formula, symmetry, system, functional, result
Al2BN2Sb, P3m1, -, HSEsol, density of states within about 0.4 eV of the Fermi level 0.092 states/eV per atom
Hf2Sn, I4/mcm, -, hybrid DFT (HSE06), theoretical band gap 0.0 eV
MgAuAs, P63/mmc, on the lattice of MgAuP, DFT-PBEsol, density of states within about 0.2 eV of the Fermi level 0.211 states/eV per atom
Ti2RuGe2, P4/mbm, -, DFT (r2SCAN), elastic constant C33 219.6 GPa; elastic constant C44 101.5 GPa; Poisson's ratio (Hill average) 0.271; longitudinal speed of sound in a polycrystal 6.279 km/s; transverse speed of sound in a polycrystal 3.519 km/s; elastic Debye temperature 468.7 K
CoN, F-43m, "(110)-plane biaxial strain: +2%, cell clamped out of plane", hybrid DFT (HSE06), theoretical band gap 0.0 eV
C5H10N2Te2, C2/c, -, DFT (LDA), theoretical band gap 1.4 eV
Gd3NbO7, C2221, at 10 GPa, DFT (r2SCAN), volume 13 Å³/atom
Cs3RbSe2, P-4m2, on the lattice of Cs3RbS2, r2SCAN+rVV10, theoretical band gap 2.1 eV
double perovskite Ba2CdWO6, -, -, MACE-MPA-0 (machine-learned potential), longitudinal speed of sound in a polycrystal 4.935 km/s; transverse speed of sound in a polycrystal 2.606 km/s; elastic Debye temperature 348.7 K
Mg2Co2Pb, P4/mbm, -, PBEsol+SOC, net moment 0.2 μB/atom
HfZr2Pt4Ge4, Immm, -, hybrid DFT (HSE06), energy of formation -0.9 eV/atom
C18H10S4, P-1, at 6 gigapascals, DD-RSH-CAM, theoretical band gap 1.1 eV
Si4Se5O, C2/m, -, WC, density of states within about 0.2 eV of the Fermi level 0.323 states/eV per atom
hexagonal LiO, P6_3/mmc, "+1.5% strain along the [1-100] axis, no transverse cell relaxation", DFT (r2SCAN), onset of strong absorption (10 per μm) 4.854 eV; reflectance at 589 nm 7.828 %; refractive index at 589 nm 1.777; extinction coefficient at 589 nm 0.000; refractive index at 193 nm 1.518; extinction coefficient at 193 nm 0.158
Au3In2, Fddd, -, DFT (r2SCAN), volume 21 Å³/atom
PbHg4S5, I4/mmm, -, DFT (LDA), density of states within about 0.2 eV of the Fermi level 0.283 states/eV per atom